DFT results

Within r2SCAN, the radium cerium europium oxide RaCe2EuO6 (space group Pmc21, no. 26) is found to have a computed band-gap energy (incl. SOC) of 0.06 eV.

Within r2SCAN, Nb12Al3Sn (space group Pmmm) is found to have a computed band-gap energy (incl. SOC) of 0.00 eV.

Within r2SCAN, the Zr-Ta-Ga compound ZrTaGa (space group Ima2, no. 46) is found to have a computed band-gap energy (incl. SOC) of 0.00 eV.

the Li-Nd-Sn compound LiNdSn (space group P63mc, no. 186) was studied in r2SCAN (remark: 4f levels left out), where its computed band-gap energy (incl. SOC) equals 0.00 eV.

Within r2SCAN, the Ca-Ir-Al compound Ca6Ir5Al7 (space group P63/mcm, no. 193) is found to have a computed band-gap energy (incl. SOC) of 0.00 eV.

Within r2SCAN+rVV10, the strontium thorium hafnium phosphide Sr2ThHfP4 (space group P2/m, no. 10) is found to have a computed band-gap energy (incl. SOC) of 0.00 eV.

the Pd-Sn-Bi compound PdSn6Bi2 (space group P-62m, no. 189) was studied in r2SCAN+rVV10, where its computed band-gap energy (incl. SOC) equals 0.00 eV.

the cesium gold uranium telluride Cs2Au2UTe4 (space group C2/m, no. 12) was studied in r2SCAN+rVV10, where its computed band-gap energy (incl. SOC) equals 0.00 eV.

K8H3Cl4F (space group R-3m, no. 166) was studied in HSE06, where its computed band-gap energy (incl. SOC) equals 5.23 eV.

Within HSE06, the palladium gold antimonide Pd6Au5Sb (space group Immm, no. 71) is found to have a computed band-gap energy (incl. SOC) of 0.00 eV.

Within r2SCAN+rVV10, Sr2SnSbS5 (space group Cmc21) is found to have a computed band-gap energy (incl. SOC) of 0.00 eV.

Within r2SCAN, the copper tin oxide Cu3Sn4O12 (space group Im-3, no. 204) is found to have a computed band-gap energy (incl. SOC) of 0.00 eV.

Within r2SCAN, the barium calcium gold germanide Ba2CaAu4Ge3 (space group P-4m2, no. 115) is found to have a computed band-gap energy (incl. SOC) of 0.00 eV.

Within r2SCAN+rVV10, TiTa2Se2S4 (space group P3m1, no. 156) is found to have a computed band-gap energy (incl. SOC) of 0.00 eV.

the Sr-La-Au compound Sr2LaAu6 (space group P6/mmm, no. 191) was studied in r2SCAN, where its computed band-gap energy (incl. SOC) equals 0.00 eV.

Within HSE06, ordered SnTe0.75Se0.25 (space group Cmmm, no. 65) is found to have a computed band-gap energy (incl. SOC) of 0.00 eV.

the Yb-In compound Yb2In (space group Pnma, no. 62) was studied in r2SCAN, where its computed band-gap energy (incl. SOC) equals 0.00 eV.

Within r2SCAN, Ca2Pt3GaSi4 (space group P-4m2) is found to have a computed band-gap energy (incl. SOC) of 0.00 eV.

Ba2InTeS5 (space group Cmc21, no. 36) was studied in HSE06, where its computed band-gap energy (incl. SOC) equals 0.00 eV.

Within r2SCAN, HfTaSn (space group I4/mmm) is found to have a computed band-gap energy (incl. SOC) of 0.00 eV.

Within r2SCAN, BaPtAuAs2 (space group P4/nmm) is found to have a computed band-gap energy (incl. SOC) of 0.00 eV.

the tantalum nickel germanide Ta4NiGe (space group P4/mcc, no. 124) was studied in r2SCAN, where its computed band-gap energy (incl. SOC) equals 0.00 eV.

the hafnium rhodium carbide Hf3Rh2C2 (space group I4/mmm, no. 139) was studied in r2SCAN, where its computed band-gap energy (incl. SOC) equals 0.00 eV.

the V-Pt compound V2Pt3 (space group I4/mmm, no. 139) was studied in r2SCAN, where its computed band-gap energy (incl. SOC) equals 0.00 eV.

Within r2SCAN, the Ti-W compound TiW5 (space group Cmmm, no. 65) is found to have a computed band-gap energy (incl. SOC) of 0.00 eV.

the Mg-Ga-Bi compound MgGaBi (space group Pnma, no. 62) was studied in HSE06, where its computed band-gap energy (incl. SOC) equals 0.00 eV.

NiSiSb (space group P21/c, no. 14) was studied in HSE06, where its computed band-gap energy (incl. SOC) equals 0.00 eV.

Within r2SCAN, the tantalum rhodium silicide Ta4RhSi (space group P4/mcc, no. 124) is found to have a computed band-gap energy (incl. SOC) of 0.00 eV.

the tantalum niobium antimonide TaNb14Sb (space group P4/mmm, no. 123) was studied in r2SCAN, where its computed band-gap energy (incl. SOC) equals 0.00 eV.

HgVSbI6 (space group P312) was studied in r2SCAN+U+rVV10, where its computed band-gap energy (incl. SOC) equals 0.00 eV.

La2AlSn (space group Amm2) was studied in r2SCAN, where its computed band-gap energy (incl. SOC) equals 0.00 eV.

Within r2SCAN, WMo3 (space group Cmmm) is found to have a computed band-gap energy (incl. SOC) of 0.00 eV.